ordered Sr$_{0.5}$Ca$_{0.5}$AgNiSi$_{2}$ in C222 was studied in HSE06, where its ΔH$_{f}$ equals -0.3 eV per atom.
Within LDA, Ni2CuMg3 in P-3m1 is found to have a ΔH$_{f}$ of -0.1 eV per atom.
Ba$_{3}$NiO$_{4}$ in I4/mmm was studied in r²SCAN+rVV10, where its ΔH$_{f}$ equals -2.4 eV per atom.
ordered ZnTe$_{0.25}$Se$_{0.75}$ in Cm was studied in r2SCAN, where its ΔH$_{f}$ equals -0.6 eV per atom.
Mg$_{4}$NiTl in I422 was studied in r2SCAN, where its ΔH$_{f}$ equals 0.0 eV per atom.
PdNi$_{2}$Tl in P4/mmm was studied in BLYP, where its ΔH$_{f}$ equals 0.2 eV per atom.
Within SOGGA, Zr$_{2}$AgZn in P4/mmm is found to have a ΔH$_{f}$ of -0.2 eV per atom.
HfNbCN in I4$_{1}$md was studied in optB88-vdW, where its ΔH$_{f}$ equals -1.3 eV per atom.
Within OFR2, Hf2WRu in P4/mmm is found to have a ΔH$_{f}$ of -0.3 eV per atom.
Within LDA, KBaSeCl in P4/mmm is found to have a ΔH$_{f}$ of -2.1 eV per atom.
CaGaSi in Pmmm was studied in r²SCAN+SOC, where its ΔH$_{f}$ equals -0.5 eV per atom.
LiLuAg in P$\bar{6}$2m was studied in HSE06, where its ΔH$_{f}$ equals -0.2 eV per atom.
La$_{2}$Au$_{3}$Cu in Pmm2 was studied in MACE-MPA-0 (machine-learned potential), where its ΔH$_{f}$ equals -0.7 eV per atom.
ordered CdS$_{0.8}$Se$_{0.2}$ in R3m was studied in mBEEF, where its ΔH$_{f}$ equals -0.7 eV per atom.
ScHfAuZn in P4mm was studied in PBEsol, where its ΔH$_{f}$ equals -0.5 eV per atom.
SrMgLa$_{2}$ in Pmm2 was studied in PBEsol, where its ΔH$_{f}$ equals 0.0 eV per atom.
Within LDA, ScPd2Sb in I4/mmm is found to have a ΔH$_{f}$ of -0.9 eV per atom.
Within PET-OMat-S (machine-learned potential), Mg$_{3}$Hg$_{3}$Se$_{4}$Te$_{2}$ in P3m1 is found to have a ΔH$_{f}$ of -0.6 eV per atom.
Ga₄InAlP₄Sb₂ in #5 was studied in rSCAN (remark: doubtful: it includes the strain energy of another functional's geometry), where its ΔH$_{f}$ equals -0.4 eV per atom.
PtPd in P$\bar{6}$m2 was studied in SOGGA, where its ΔH$_{f}$ equals 0.0 eV per atom.
AgCuIn$_{2}$S$_{2}$Te$_{2}$ in C2 was studied in PET-OMAD-S+D3(BJ) (machine-learned potential), where its ΔH$_{f}$ equals -0.3 eV per atom.
Within rev-vdW-DF2, ThK₂I₆ in P-31m, #162 is found to have a ΔH$_{f}$ of -1.6 eV per atom.
Ba$_{2}$AlInO$_{5}$ in Fmm2 was studied in PBEsol+D3(BJ) (remark: doubtful: it includes the strain energy of another functional's geometry), where its ΔH$_{f}$ equals -2.6 eV per atom.
Within PBEsol+D3(BJ), CdSn$_{3}$O$_{4}$ in Amm2 (remark: doubtful: it includes the strain energy of another functional's geometry) is found to have a ΔH$_{f}$ of -1.3 eV per atom.